PBEsol run on Zn3PbSi2Cl18, sheet (remark: doubtful: the cell and its end members may not have kept one structure) finished: E_mix (reference: ZnPbCl₆ and ZnSiCl₆ sheets of the same type) = 0.722 meV atom⁻¹